Relaxed structures from a DFT study of W substituting for Ru at the coincidence interface of RuAl(110) with Ti-terminated TiN(111)

They can include metastable forms and reference structures, such as a clean host or a free molecule. Learned potentials proposed many of the starting structures, and made any amorphous part.

A periodic cell (Al78N63Ru77Ti84W), relaxed in r2SCAN with the first 68 atoms held:
303
Lattice="-2.9827 8.4365 0 -17.8964 -4.2182 0 0.049 0.2962 22.4024" pbc="T T T"
N -12.57 -0.913 18.349
N -15.535 -0.338 18.343
N -14.607 4.693 18.337
N -14.542 -3.151 18.364
N -17.485 -2.55 18.403
N -9.612 -1.518 18.416
N -18.515 0.248 18.357
N -7.617 0.705 18.439
N -10.617 1.309 18.4
N -13.598 1.882 18.378
N -16.556 2.457 18.387
N -19.497 3.048 18.406
N -8.658 3.514 18.415
N -11.647 4.104 18.364
N -3.623 5.074 18.389
N -6.622 5.694 18.447
N -4.571 7.875 18.431
N -4.587 0.071 18.464
N -2.596 2.283 18.455
N -5.631 2.909 18.454
N -9.627 6.313 18.472
Ti -12.896 -2.577 19.523
Ti -15.791 -1.997 19.533
Ti -11.995 2.434 19.497
Ti -0.883 2.808 19.515
Ti -14.958 3.036 19.514
Ti -12.997 5.222 19.54
Ti -4.922 6.165 19.546
Ti -7.98 -0.923 19.558
Ti -10.929 -0.317 19.562
Ti -13.887 0.222 19.587
Ti -2.849 0.608 19.623
Ti -16.855 0.752 19.596
Ti -5.904 1.201 19.615
Ti -8.972 1.828 19.593
Ti -3.946 3.429 19.582
Ti -17.883 3.623 19.553
Ti -7.011 4.033 19.61
Ti -10.038 4.619 19.611
Ti -1.94 5.539 19.564
Ti -7.95 6.827 19.589
Ti -2.895 8.449 19.572
Ru -15.34 4.634 21.64
Ru -18.453 4.808 21.649
Ru -12.335 0.42 21.672
Ru -9.36 0.365 21.673
Ru -15.378 0.53 21.69
Ru -18.414 0.641 21.697
Ru -0.652 0.641 21.748
Ru -12.19 4.625 21.726
Ru -3.452 4.836 21.716
Ru -6.486 0.363 21.788
Ru -9.165 4.659 21.817
Ru -6.302 4.822 21.774
Al -10.859 -1.746 21.929
Al -13.932 -1.593 21.899
Al -17.003 -1.483 21.92
Ru -3.638 0.549 21.852
Al -13.752 2.548 21.922
Al -10.732 2.527 21.921
Al -16.845 2.63 21.941
Al -7.798 2.546 21.99
Al -4.996 2.647 22.024
Al -2.088 2.718 21.974
Al -19.919 2.755 21.967
Al -10.791 6.669 22.092
Al -4.99 6.977 22.1
Al -7.888 6.814 22.215
Al -16.958 -3.952 1.53
Ru -15.453 -1.882 1.531
Ru -12.43 -1.933 1.523
Al -16.936 0.248 1.505
Al -13.937 0.191 1.458
Al -10.9 0.16 1.501
Ru -15.402 2.313 1.538
Al -16.919 4.436 1.488
Al -13.887 4.386 1.513
Al -2.03 4.487 1.539
Ru -9.432 -1.958 1.602
Ru -18.444 -1.839 1.588
Al -7.966 0.174 1.591
Al -4.993 0.22 1.637
Al -2.044 0.27 1.622
Ru -12.39 2.279 1.553
Ru -9.417 2.282 1.6
Ru -6.461 2.314 1.642
Ru -18.427 2.363 1.56
Ru -3.506 2.361 1.631
Al -10.887 4.37 1.615
Al -4.969 4.454 1.622
Ru -3.509 6.602 1.638
Al -7.911 4.405 1.677
Ru -9.44 6.487 1.732
Ru -6.457 6.566 1.736
Ru -12.475 0.199 3.545
Al -13.939 -1.91 3.643
Ru -18.419 0.227 3.644
Ru -15.431 0.213 3.604
Ru -18.414 4.437 3.628
Ru -15.418 4.428 3.618
Al -16.923 -1.888 3.681
Al -10.942 -1.907 3.678
Ru -9.443 0.199 3.68
Ru -6.42 0.203 3.669
Ru -3.489 0.225 3.748
Ru -0.512 0.233 3.693
Al -19.895 2.338 3.72
Al -16.916 2.329 3.66
Al -13.93 2.328 3.663
Al -10.933 2.311 3.702
Al -2.009 2.334 3.743
Ru -12.43 4.428 3.691
Ru -3.48 4.452 3.705
Al -7.951 2.313 3.761
Al -4.969 2.338 3.779
Ru -9.448 4.391 3.77
Ru -6.453 4.429 3.751
Al -10.957 6.523 3.784
Al -7.948 6.517 3.835
Al -4.968 6.549 3.81
Al -11.124 0.22 5.551
Al -7.773 0.219 5.638
Al -16.92 0.198 5.708
Al -13.935 0.216 5.677
Al -16.918 4.418 5.728
Ru -18.396 -1.919 5.823
Ru -15.413 -1.911 5.758
Ru -12.438 -1.905 5.763
Al -1.99 0.203 5.838
Ru -18.404 2.301 5.802
Ru -15.437 2.318 5.762
Ru -12.447 2.357 5.784
Al -19.878 4.42 5.773
Al -13.938 4.45 5.758
Al -4.962 4.432 5.846
Al -1.992 4.412 5.792
Al -10.966 4.45 5.833
Al -4.974 0.214 5.867
Ru -6.463 2.341 5.895
Ru -3.482 2.312 5.88
Al -7.966 4.424 5.863
Ru -9.459 6.531 5.892
Ru -6.464 6.541 5.907
Ru -3.463 6.528 5.866
Ru -9.462 -1.691 5.998
Ru -9.459 2.158 6.013
W -9.456 0.275 7.634
Al -13.894 -1.905 7.834
Ru -15.411 0.182 7.778
Ru -12.359 0.26 7.791
Al -13.987 2.34 7.847
Al -16.854 -1.953 7.889
Ru -18.38 0.145 7.878
Ru -0.462 0.162 7.927
Al -16.93 2.28 7.892
Ru -18.382 4.39 7.882
Ru -15.452 4.409 7.873
Ru -12.498 4.506 7.92
Al -11.056 -1.949 7.958
Ru -6.598 0.248 7.982
Ru -3.481 0.197 7.985
Al -19.857 2.266 7.972
Al -4.974 2.315 8.022
Al -1.959 2.264 7.981
Al -11.101 2.478 7.984
Ru -9.479 4.438 7.97
Ru -3.461 4.392 7.951
Ru -6.46 4.483 7.976
Al -4.94 6.527 8.006
Al -7.987 6.569 8.022
Al -7.886 2.467 8.079
Al -10.887 6.484 8.053
Al -13.936 0.231 9.692
Al -16.847 0.065 9.818
Al -11.046 0.383 9.862
Al -19.75 4.33 9.944
Al -16.855 4.391 9.901
Al -14.06 4.492 9.936
Al -1.853 0.1 9.996
Al -4.944 0.206 10.01
Al -7.983 0.366 10.047
Al -1.926 4.29 9.95
Al -4.983 4.43 9.981
Al -11.109 4.514 10.009
Al -8.069 4.511 10.008
Ru -15.214 -1.938 10.063
Ru -12.377 -1.754 10.147
Ru -15.537 2.216 10.143
Ru -12.681 2.394 10.102
Ru -18.205 -2.029 10.167
Ru -9.494 -1.735 10.197
Ru -18.389 2.206 10.204
Ru -9.635 2.402 10.18
Ru -3.422 6.413 10.221
Ru -6.459 6.531 10.228
Ru -9.498 6.623 10.25
Ru -3.393 2.236 10.268
Ru -6.476 2.422 10.286
Ti -12.952 -2.588 12.312
Ti -16.006 -1.99 12.293
Ti -13.886 0.228 12.323
Ti -11.797 2.434 12.312
Ti -1.045 2.824 12.343
Ti -14.827 3.02 12.309
Ti -17.895 3.625 12.339
Ti -12.865 5.226 12.318
Ti -4.982 6.305 12.323
Ti -7.945 6.831 12.337
Ti -7.917 -1.069 12.37
Ti -10.873 -0.458 12.374
Ti -3.064 0.617 12.383
Ti -16.917 0.891 12.368
Ti -5.958 1.19 12.399
Ti -8.835 1.83 12.389
Ti -3.955 3.432 12.367
Ti -6.877 4.019 12.411
Ti -9.841 4.619 12.428
Ti -2.001 5.734 12.352
Ti -3.059 8.465 12.402
N -12.21 0.741 13.446
N -11.237 -2.089 13.48
N -14.27 -1.452 13.454
N -17.266 -0.82 13.484
N -9.239 0.135 13.506
N -1.37 1.169 13.514
N -15.215 1.359 13.469
N -18.215 1.98 13.528
N -13.178 3.542 13.498
N -2.34 4.007 13.51
N -16.207 4.143 13.464
N -5.279 4.598 13.532
N -19.243 4.772 13.462
N -8.236 5.172 13.544
N -11.22 5.742 13.518
N -6.284 -0.471 13.573
N -4.312 1.768 13.555
N -7.228 2.361 13.583
N -10.189 2.95 13.552
N -3.323 6.807 13.56
N -6.301 7.393 13.576
Ti -14.588 -3.136 14.646
Ti -17.564 -2.521 14.688
Ti -9.572 -1.548 14.704
Ti -12.574 -0.932 14.676
Ti -15.572 -0.322 14.668
Ti -18.569 0.3 14.702
Ti -10.569 1.275 14.697
Ti -13.541 1.861 14.657
Ti -2.643 2.297 14.723
Ti -16.534 2.49 14.68
Ti -19.526 3.114 14.709
Ti -11.565 4.093 14.728
Ti -14.566 4.699 14.676
Ti -3.639 5.134 14.719
Ti -6.614 5.709 14.73
Ti -9.576 6.293 14.736
Ti -4.632 7.931 14.749
Ti -4.641 0.083 14.774
Ti -7.614 0.675 14.751
Ti -5.605 2.892 14.763
Ti -8.571 3.498 14.771
N -12.906 -2.607 15.91
N -15.884 -2.005 15.923
N -10.921 -0.393 15.936
N -13.902 0.206 15.91
N -16.88 0.806 15.928
N -11.913 2.412 15.936
N -14.894 3.012 15.916
N -17.874 3.624 15.933
N -12.91 5.234 15.938
N -7.933 -0.992 15.984
N -2.971 0.623 15.995
N -5.948 1.224 16.01
N -8.928 1.82 15.982
N -0.977 2.822 15.956
N -3.963 3.43 15.985
N -6.942 4.042 16.003
N -9.925 4.64 15.985
N -1.97 5.637 15.959
N -4.956 6.249 15.99
N -7.934 6.848 16.008
N -2.964 8.451 15.961
Ti -14.213 -1.466 17.145
Ti -13.266 3.556 17.15
Ti -11.242 -2.058 17.173
Ti -17.206 -0.876 17.168
Ti -6.281 -0.45 17.243
Ti -9.281 0.163 17.217
Ti -12.261 0.759 17.184
Ti -1.291 1.14 17.229
Ti -15.222 1.345 17.19
Ti -18.197 1.922 17.198
Ti -7.27 2.356 17.243
Ti -10.272 2.962 17.192
Ti -2.312 3.941 17.209
Ti -16.231 4.162 17.157
Ti -5.303 4.565 17.239
Ti -19.194 4.759 17.194
Ti -11.268 5.78 17.225
Ti -3.269 6.755 17.214
Ti -6.264 7.378 17.249
Ti -4.267 1.754 17.273
Ti -8.296 5.193 17.26

A periodic cell (Al78N63Ru77Ti84W), relaxed in r2SCAN with the first 68 atoms held:
303
Lattice="-2.9827 8.4365 0 -17.8964 -4.2182 0 0.049 0.2962 22.4024" pbc="T T T"
N -12.57 -0.913 18.349
N -15.535 -0.338 18.343
N -14.607 4.693 18.337
N -14.542 -3.151 18.364
N -17.485 -2.55 18.403
N -9.612 -1.518 18.416
N -18.515 0.248 18.357
N -7.617 0.705 18.439
N -10.617 1.309 18.4
N -13.598 1.882 18.378
N -16.556 2.457 18.387
N -19.497 3.048 18.406
N -8.658 3.514 18.415
N -11.647 4.104 18.364
N -3.623 5.074 18.389
N -6.622 5.694 18.447
N -4.571 7.875 18.431
N -4.587 0.071 18.464
N -2.596 2.283 18.455
N -5.631 2.909 18.454
N -9.627 6.313 18.472
Ti -12.896 -2.577 19.523
Ti -15.791 -1.997 19.533
Ti -11.995 2.434 19.497
Ti -0.883 2.808 19.515
Ti -14.958 3.036 19.514
Ti -12.997 5.222 19.54
Ti -4.922 6.165 19.546
Ti -7.98 -0.923 19.558
Ti -10.929 -0.317 19.562
Ti -13.887 0.222 19.587
Ti -2.849 0.608 19.623
Ti -16.855 0.752 19.596
Ti -5.904 1.201 19.615
Ti -8.972 1.828 19.593
Ti -3.946 3.429 19.582
Ti -17.883 3.623 19.553
Ti -7.011 4.033 19.61
Ti -10.038 4.619 19.611
Ti -1.94 5.539 19.564
Ti -7.95 6.827 19.589
Ti -2.895 8.449 19.572
Ru -15.34 4.634 21.64
Ru -18.453 4.808 21.649
Ru -12.335 0.42 21.672
Ru -9.36 0.365 21.673
Ru -15.378 0.53 21.69
Ru -18.414 0.641 21.697
Ru -0.652 0.641 21.748
Ru -12.19 4.625 21.726
Ru -3.452 4.836 21.716
Ru -6.486 0.363 21.788
Ru -9.165 4.659 21.817
Ru -6.302 4.822 21.774
Al -10.859 -1.746 21.929
Al -13.932 -1.593 21.899
Al -17.003 -1.483 21.92
Ru -3.638 0.549 21.852
Al -13.752 2.548 21.922
Al -10.732 2.527 21.921
Al -16.845 2.63 21.941
Al -7.798 2.546 21.99
Al -4.996 2.647 22.024
Al -2.088 2.718 21.974
Al -19.919 2.755 21.967
Al -10.791 6.669 22.092
Al -4.99 6.977 22.1
Al -7.888 6.814 22.215
Al -16.949 4.445 1.444
Al -16.955 -3.946 1.531
Ru -15.452 -1.87 1.53
Ru -12.429 -1.926 1.522
Al -13.905 0.195 1.503
Al -10.91 0.163 1.526
Al -16.936 0.251 1.507
Ru -15.402 2.314 1.54
Al -13.878 4.386 1.494
Al -2.034 4.486 1.538
Ru -9.43 -1.955 1.602
Ru -18.444 -1.837 1.586
Al -7.963 0.176 1.615
Al -2.043 0.273 1.62
Ru -12.386 2.277 1.557
Ru -9.411 2.277 1.596
Ru -6.456 2.309 1.641
Ru -18.432 2.362 1.558
Ru -3.51 2.359 1.633
Al -10.893 4.365 1.586
Al -7.868 4.403 1.623
Al -4.964 4.455 1.619
Ru -3.508 6.604 1.639
Al -5.014 0.22 1.678
Ru -9.437 6.496 1.733
Ru -6.455 6.573 1.738
Ru -15.475 4.426 3.535
Al -13.935 -1.875 3.648
Ru -18.43 0.225 3.64
Ru -15.425 0.223 3.607
Ru -12.419 0.223 3.648
Ru -18.411 4.447 3.627
Al -16.918 -1.879 3.679
Al -10.947 -1.905 3.678
Ru -9.452 0.182 3.709
Ru -6.475 0.204 3.745
Ru -3.484 0.233 3.75
Ru -0.508 0.238 3.692
Al -19.896 2.342 3.724
Al -16.934 2.317 3.659
Al -13.918 2.319 3.659
Al -10.921 2.315 3.71
Al -2.009 2.336 3.739
Ru -12.424 4.413 3.667
Ru -9.383 4.421 3.655
Ru -6.448 4.437 3.746
Ru -3.489 4.45 3.708
Al -7.944 2.301 3.758
Al -4.982 2.326 3.78
Al -10.958 6.534 3.781
Al -7.943 6.557 3.838
Al -4.963 6.557 3.811
Al -14.13 4.444 5.538
Al -10.762 4.445 5.626
Al -16.931 0.201 5.697
Al -13.938 0.232 5.688
Al -16.915 4.434 5.73
Ru -18.397 -1.917 5.818
Ru -15.413 -1.906 5.762
Ru -12.431 -1.865 5.773
Al -10.93 0.23 5.765
Al -7.963 0.219 5.84
Al -1.982 0.206 5.836
Ru -18.402 2.308 5.802
Ru -15.445 2.316 5.756
Ru -9.446 2.329 5.841
Al -19.873 4.422 5.776
Al -1.993 4.42 5.79
Al -4.971 0.227 5.861
Ru -6.472 2.337 5.893
Ru -3.478 2.318 5.877
Al -7.963 4.446 5.85
Al -4.973 4.431 5.854
Ru -6.462 6.546 5.906
Ru -3.468 6.529 5.87
Ru -9.46 6.572 5.899
Ru -9.458 -2.057 6
Ru -12.45 2.547 5.958
W -12.501 4.442 7.625
Al -13.882 -1.901 7.841
Ru -15.461 0.145 7.785
Ru -12.47 0.307 7.789
Al -16.873 -1.976 7.894
Ru -18.384 0.149 7.874
Ru -0.459 0.152 7.928
Ru -9.449 0.253 7.933
Al -14.12 2.227 7.894
Al -16.927 2.297 7.888
Ru -18.347 4.4 7.885
Ru -15.302 4.455 7.875
Al -11.03 -1.73 7.975
Ru -3.454 0.201 7.979
Ru -6.453 0.286 7.991
Al -19.848 2.275 7.968
Al -10.886 2.288 7.956
Al -4.957 2.34 8.021
Al -1.952 2.268 7.98
Al -7.999 2.384 8.009
Ru -3.461 4.4 7.951
Ru -9.611 4.487 7.96
Ru -6.509 4.452 7.975
Al -4.957 6.509 8.006
Al -7.978 6.571 8.02
Al -7.908 -1.75 8.07
Al -13.968 0.243 9.717
Al -16.868 0.069 9.829
Al -11.069 0.404 9.849
Al -19.745 4.334 9.939
Al -1.917 4.3 9.948
Al -16.828 4.416 9.884
Al -1.856 0.095 9.997
Al -4.91 0.214 10.024
Al -7.958 0.385 10.004
Ru -12.674 2.463 10.047
Al -4.988 4.431 9.97
Al -8.102 4.506 9.978
Al -14.054 4.554 10
Al -11.124 4.551 10.027
Ru -15.224 -1.936 10.062
Ru -12.386 -1.723 10.143
Ru -15.544 2.233 10.149
Ru -18.213 -2.034 10.17
Ru -18.382 2.221 10.195
Ru -9.647 2.432 10.202
Ru -3.421 6.412 10.217
Ru -6.462 6.52 10.226
Ru -9.489 -1.704 10.258
Ru -3.383 2.25 10.268
Ru -6.489 2.439 10.278
Ru -9.49 6.638 10.255
Ti -12.946 -2.594 12.314
Ti -16.005 -1.994 12.294
Ti -13.885 0.219 12.334
Ti -11.792 2.431 12.289
Ti -1.045 2.826 12.346
Ti -14.823 3.02 12.315
Ti -17.891 3.624 12.331
Ti -12.858 5.219 12.343
Ti -4.983 6.304 12.32
Ti -7.946 6.834 12.339
Ti -7.924 -1.067 12.359
Ti -10.869 -0.469 12.365
Ti -3.062 0.616 12.384
Ti -16.915 0.888 12.374
Ti -5.959 1.192 12.394
Ti -8.835 1.825 12.388
Ti -3.956 3.43 12.361
Ti -6.881 4.017 12.395
Ti -9.839 4.617 12.428
Ti -2.001 5.735 12.351
Ti -3.058 8.465 12.4
N -12.208 0.738 13.441
N -11.234 -2.093 13.484
N -14.268 -1.456 13.455
N -17.265 -0.822 13.486
N -9.24 0.133 13.506
N -1.369 1.169 13.514
N -15.214 1.357 13.472
N -18.214 1.98 13.526
N -13.174 3.535 13.5
N -2.341 4.008 13.509
N -16.205 4.139 13.467
N -5.282 4.597 13.527
N -19.241 4.77 13.461
N -8.236 5.172 13.541
N -11.215 5.742 13.523
N -6.282 -0.471 13.572
N -4.312 1.769 13.551
N -7.228 2.361 13.58
N -10.192 2.946 13.551
N -3.323 6.807 13.558
N -6.301 7.392 13.575
Ti -14.587 -3.138 14.646
Ti -17.564 -2.523 14.688
Ti -9.571 -1.548 14.707
Ti -12.57 -0.935 14.678
Ti -15.572 -0.325 14.672
Ti -18.568 0.3 14.703
Ti -7.612 0.674 14.749
Ti -10.571 1.272 14.692
Ti -13.538 1.858 14.656
Ti -2.644 2.297 14.722
Ti -16.533 2.488 14.679
Ti -19.525 3.113 14.707
Ti -11.563 4.087 14.728
Ti -14.566 4.696 14.684
Ti -3.64 5.133 14.717
Ti -6.615 5.708 14.727
Ti -9.575 6.294 14.737
Ti -4.632 7.93 14.748
Ti -4.639 0.086 14.774
Ti -5.606 2.892 14.759
Ti -8.57 3.496 14.768
N -12.906 -2.608 15.91
N -15.883 -2.006 15.924
N -10.92 -0.393 15.937
N -13.901 0.205 15.91
N -16.88 0.805 15.929
N -11.911 2.41 15.934
N -14.893 3.009 15.918
N -17.874 3.623 15.933
N -12.908 5.232 15.941
N -7.931 -0.991 15.984
N -2.97 0.623 15.994
N -5.947 1.225 16.009
N -8.928 1.819 15.98
N -0.977 2.822 15.956
N -3.964 3.43 15.983
N -6.942 4.042 16
N -9.924 4.64 15.983
N -1.971 5.636 15.958
N -4.956 6.248 15.988
N -7.934 6.849 16.007
N -2.964 8.45 15.961
Ti -14.213 -1.467 17.145
Ti -11.24 -2.058 17.173
Ti -17.206 -0.876 17.168
Ti -6.281 -0.45 17.242
Ti -9.281 0.164 17.216
Ti -12.26 0.758 17.184
Ti -1.291 1.14 17.228
Ti -15.222 1.345 17.191
Ti -18.198 1.921 17.198
Ti -7.269 2.356 17.242
Ti -10.271 2.962 17.191
Ti -13.265 3.556 17.151
Ti -2.313 3.941 17.208
Ti -16.231 4.162 17.157
Ti -5.303 4.564 17.237
Ti -19.194 4.758 17.194
Ti -11.268 5.78 17.225
Ti -3.269 6.755 17.214
Ti -6.265 7.377 17.248
Ti -4.267 1.754 17.272
Ti -8.295 5.193 17.26

A slab (Al78N63Ru77Ti84W, net moment 14.9 μB), relaxed in r2SCAN with the first 68 atoms held:
303
Lattice="-2.9827 8.4365 0 -17.8964 -4.2182 0 0 0 33.09" pbc="T T F"
N -14.542 -3.151 12.512
N -12.57 -0.913 12.497
N -15.535 -0.338 12.491
N -18.515 0.248 12.505
N -10.617 1.309 12.548
N -13.598 1.882 12.526
N -16.556 2.457 12.535
N -11.647 4.104 12.512
N -14.607 4.693 12.485
N -3.623 5.074 12.537
N -17.485 -2.55 12.551
N -9.612 -1.518 12.564
N -4.587 0.071 12.612
N -7.617 0.705 12.587
N -2.596 2.283 12.603
N -5.631 2.909 12.602
N -19.497 3.048 12.554
N -8.658 3.514 12.564
N -6.622 5.694 12.595
N -9.627 6.313 12.62
N -4.571 7.875 12.579
Ti -11.995 2.434 13.645
Ti -12.896 -2.577 13.671
Ti -15.791 -1.997 13.681
Ti -18.78 -1.41 13.663
Ti -7.98 -0.923 13.706
Ti -10.929 -0.317 13.71
Ti -13.887 0.222 13.735
Ti -16.855 0.752 13.744
Ti -19.837 1.321 13.712
Ti -8.972 1.828 13.741
Ti -14.958 3.036 13.662
Ti -3.946 3.429 13.73
Ti -17.883 3.623 13.701
Ti -20.792 4.231 13.72
Ti -12.997 5.222 13.688
Ti -4.922 6.165 13.694
Ti -7.95 6.827 13.738
Ti -2.849 0.608 13.771
Ti -5.904 1.201 13.764
Ti -7.011 4.033 13.758
Ti -10.038 4.619 13.76
Ru -15.47 -3.628 15.797
Ru -12.335 0.42 15.821
Ru -9.36 0.365 15.821
Ru -15.378 0.53 15.838
Ru -18.414 0.641 15.845
Ru -15.34 4.634 15.788
Ru -6.486 0.363 15.936
Ru -0.652 0.641 15.897
Ru -12.19 4.625 15.875
Ru -6.302 4.822 15.922
Ru -3.452 4.836 15.864
Al -13.932 -1.593 16.047
Ru -3.638 0.549 16
Ru -9.165 4.659 15.965
Al -10.859 -1.746 16.077
Al -17.003 -1.483 16.068
Al -13.752 2.548 16.07
Al -10.732 2.527 16.069
Al -7.798 2.546 16.138
Al -16.845 2.63 16.089
Al -2.088 2.718 16.123
Al -19.919 2.755 16.115
Al -7.808 -1.767 16.24
Al -4.996 2.647 16.172
Al -4.99 6.977 16.248
Al -7.888 6.814 16.363
Ti -17.89 -4.203 6.53
Ti -12.9 -2.586 6.501
Ti -15.892 -1.993 6.508
Ti -18.881 -1.392 6.531
Ti -7.922 -0.965 6.541
Ti -10.908 -0.364 6.515
Ti -13.898 0.226 6.502
Ti -16.889 0.818 6.508
Ti -19.877 1.419 6.528
Ti -8.919 1.845 6.538
Ti -11.9 2.445 6.516
Ti -14.89 3.04 6.504
Ti -17.882 3.633 6.511
Ti -9.914 4.658 6.541
Ti -12.895 5.257 6.517
Ti -4.96 6.247 6.55
Ti -2.974 0.623 6.551
Ti -5.944 1.236 6.555
Ti -3.969 3.437 6.551
Ti -6.941 4.049 6.556
Ti -7.931 6.863 6.556
N -16.224 -3.674 7.629
N -11.242 -2.048 7.623
N -14.23 -1.455 7.616
N -17.217 -0.861 7.63
N -9.254 0.165 7.648
N -12.239 0.762 7.623
N -15.227 1.354 7.615
N -18.213 1.951 7.63
N -10.25 2.979 7.647
N -13.234 3.574 7.622
N -16.222 4.166 7.616
N -11.243 5.792 7.648
N -6.275 -0.439 7.674
N -1.311 1.149 7.656
N -4.291 1.76 7.676
N -7.271 2.373 7.672
N -2.307 3.96 7.653
N -5.289 4.572 7.675
N -8.266 5.185 7.672
N -3.3 6.775 7.656
N -6.281 7.387 7.677
Ti -14.565 -3.139 8.823
Ti -17.542 -2.546 8.846
Ti -9.59 -1.516 8.845
Ti -12.573 -0.921 8.824
Ti -15.559 -0.326 8.828
Ti -18.543 0.272 8.846
Ti -10.586 1.294 8.848
Ti -13.571 1.888 8.825
Ti -16.552 2.481 8.828
Ti -19.532 3.083 8.848
Ti -14.569 4.705 8.827
Ti -4.623 0.086 8.899
Ti -7.605 0.695 8.877
Ti -2.628 2.278 8.875
Ti -5.613 2.891 8.889
Ti -8.599 3.507 8.881
Ti -11.586 4.111 8.85
Ti -3.628 5.094 8.871
Ti -6.613 5.707 8.886
Ti -9.594 6.317 8.874
Ti -4.621 7.908 8.875
N -12.906 -2.599 10.072
N -15.878 -2.01 10.081
N -18.864 -1.41 10.103
N -7.937 -0.978 10.125
N -10.921 -0.377 10.089
N -13.901 0.212 10.071
N -2.961 0.61 10.137
N -16.877 0.803 10.078
N -5.95 1.226 10.148
N -19.859 1.403 10.101
N -8.936 1.835 10.119
N -11.922 2.431 10.083
N -14.905 3.019 10.069
N -3.962 3.416 10.127
N -17.876 3.614 10.081
N -6.954 4.036 10.137
N -20.851 4.217 10.106
N -9.934 4.65 10.119
N -12.913 5.249 10.086
N -4.95 6.236 10.129
N -7.938 6.85 10.146
Ti -16.206 -3.687 11.35
Ti -11.242 -2.051 11.326
Ti -14.215 -1.462 11.312
Ti -17.205 -0.879 11.325
Ti -12.261 0.762 11.333
Ti -15.223 1.345 11.343
Ti -10.279 2.971 11.347
Ti -13.266 3.564 11.31
Ti -16.227 4.158 11.315
Ti -6.28 -0.448 11.389
Ti -9.279 0.17 11.362
Ti -1.287 1.131 11.378
Ti -4.27 1.754 11.418
Ti -18.197 1.917 11.35
Ti -7.278 2.36 11.392
Ti -2.309 3.938 11.36
Ti -5.303 4.562 11.386
Ti -8.296 5.195 11.407
Ti -11.267 5.785 11.373
Ti -3.272 6.752 11.365
Ti -6.266 7.378 11.399
Al -16.865 4.733 18.041
Al -16.901 -3.652 18.084
Ru -15.396 -1.578 18.086
Ru -12.376 -1.64 18.079
Ru -18.389 -1.538 18.133
Al -10.864 0.45 18.068
Al -16.881 0.545 18.073
Al -13.862 0.483 18.055
Ru -15.347 2.603 18.095
Ru -12.339 2.562 18.105
Ru -9.367 2.571 18.146
Ru -18.371 2.662 18.111
Al -13.841 4.674 18.062
Al -10.842 4.658 18.15
Al -1.972 4.783 18.097
Ru -9.386 -1.671 18.15
Al -7.915 0.466 18.157
Al -4.968 0.514 18.225
Al -1.995 0.567 18.172
Ru -6.415 2.604 18.186
Ru -3.461 2.654 18.175
Al -7.852 4.7 18.213
Al -4.916 4.75 18.174
Ru -3.457 6.898 18.185
Ru -9.393 6.786 18.28
Ru -6.41 6.863 18.28
Al -16.866 -1.583 20.228
Al -13.877 -1.605 20.198
Al -10.897 -1.626 20.234
Ru -18.357 0.53 20.222
Ru -15.367 0.51 20.194
Ru -12.381 0.485 20.194
Ru -9.41 0.482 20.236
Ru -0.456 0.538 20.24
Al -16.857 2.623 20.214
Al -13.864 2.6 20.215
Al -10.888 2.592 20.243
Ru -18.348 4.744 20.192
Ru -15.365 4.714 20.187
Ru -12.383 4.694 20.231
Al -7.934 -1.622 20.313
Ru -6.43 0.496 20.29
Ru -3.444 0.524 20.294
Al -19.832 2.644 20.256
Al -7.9 2.602 20.3
Al -4.935 2.623 20.313
Al -1.95 2.635 20.271
Ru -9.398 4.701 20.28
Ru -6.405 4.722 20.3
Ru -3.423 4.748 20.257
Al -4.924 6.849 20.346
Al -7.895 6.829 20.374
Al -16.841 -3.699 22.323
Ru -15.358 -1.596 22.329
Ru -12.394 -1.611 22.333
Al -16.854 0.51 22.317
Al -13.875 0.506 22.306
Al -10.91 0.497 22.327
Ru -15.366 2.613 22.33
Ru -12.389 2.61 22.347
Al -16.855 4.723 22.305
Al -13.883 4.715 22.321
Ru -18.342 -1.59 22.362
Ru -9.421 -1.616 22.38
Al -7.929 0.506 22.372
Al -4.932 0.505 22.396
Al -1.932 0.507 22.37
Ru -18.34 2.619 22.352
Ru -9.42 2.607 22.365
Ru -3.422 2.616 22.388
Al -10.89 4.717 22.38
Al -7.928 4.721 22.383
Al -4.894 4.728 22.374
Al -1.95 4.73 22.377
Ru -9.422 6.832 22.407
Ru -3.407 6.846 22.378
Ru -6.419 2.656 22.463
Ru -6.412 6.789 22.488
Al -16.829 -1.578 24.448
Al -13.876 -1.603 24.436
Ru -18.34 0.509 24.438
Ru -15.358 0.514 24.421
Ru -12.401 0.504 24.424
Al -16.854 2.612 24.442
Al -13.877 2.619 24.439
Ru -18.334 4.729 24.422
Ru -15.376 4.716 24.425
Ru -12.395 4.721 24.441
Al -10.926 -1.625 24.462
Al -7.915 -1.609 24.501
Ru -9.451 0.461 24.451
Ru -3.405 0.453 24.497
Ru -6.452 0.564 24.497
Ru -0.404 0.559 24.451
Al -8.05 2.533 24.464
Al -4.802 2.517 24.482
Al -19.822 2.613 24.476
Al -10.908 2.619 24.467
Al -1.944 2.625 24.486
Ru -9.333 4.724 24.517
Ru -3.508 4.724 24.518
Al -8.039 6.933 24.494
Al -4.778 6.925 24.476
W -6.41 4.73 24.831
Ru -6.424 2.915 26.43
Ru -6.411 6.536 26.435
Al -16.8 -3.705 26.539
Ru -15.347 -1.598 26.546
Al -16.85 0.496 26.522
Al -13.886 0.506 26.518
Al -10.952 0.497 26.539
Al -4.928 0.509 26.537
Al -1.909 0.453 26.543
Al -7.946 0.561 26.544
Ru -15.364 2.617 26.537
Al -16.85 4.724 26.52
Al -13.883 4.739 26.526
Al -10.959 4.743 26.548
Al -1.877 4.711 26.547
Ru -18.322 -1.633 26.555
Ru -12.411 -1.609 26.552
Ru -9.431 -1.57 26.565
Ru -18.316 2.62 26.558
Ru -12.414 2.61 26.555
Ru -9.475 2.592 26.599
Ru -3.381 2.563 26.623
Ru -9.454 6.89 26.63
Ru -3.363 6.859 26.607
Al -8.229 4.731 26.901
Al -4.606 4.72 26.909
